MnSnIn4S8 (R3m), neutral S interstitial, 28-atom cell, from the pure elements by HSE06 (remark: not the ground state; doubtful: it includes the strain energy of another functional's geometry) -> defect formation energy 1.60 eV
InGaP2 (R-3m), Cd substituting for In, 1 in 8 by GGA-PBEsol (remark: doubtful: the moment doesn't fit the electron count, so bands are partly filled on this k-mesh) -> computed energy of the lowest unoccupied state relative to the highest occupied state 0.000 eV
CaTiS3 (I4/mcm) by HSE06 -> crystal density 3.057 g/cc, avg. NN distance rNN 2.491 angstrom, a-axis length 6.406 angstrom, c-axis length 9.748 angstrom, average bond length from S to its 2 closest atoms 2.397 angstrom
C5Nb2Ti3 (#166), neutral missing C atom (site 1 of 3), supercell of 40 atoms by HSE12s -> density of states N(E) averaged over approximately EF ± 0.4 eV 0.236 states/eV per atom